amorphous In-Ga-Zn oxide (In:Ga:Zn = 1:4:1), O atom (bonded to 3 Ga at 1.84 to 1.91 Å), defect-free, quenched sample 5
functional: LAK on r²SCAN geometries
remark: such values missed their lab check; a learned potential made the glass
¹⁷O quadrupole coupling C_Q (eQV_zz/h): 5.75 MHz

amorphous SiO₂ with 4.1 OH/nm², band of the Si-O stretch of O bonded to Hf and Si (mixed with the motion of the slab's own bonds; the lower in wavenumber of 2 such; one mode per cell) at the reacting site before the step O-H* + (O)2Hf(C5H5)(NMe2)* → (O)3Hf(C5H5)* + HNMe2 (earlier: HfCp(NMe2)3 binds at O-H and loses NMe2 as HNMe2, then the grafted group loses NMe2 as HNMe2 to another O-H), supercell cross-section 1.5 nm²
functional: DFT (PBEsol)
remark: one small patch, and a learned potential made the glass
d_avg of the bonds involved in the stretching mode: 1.623 Å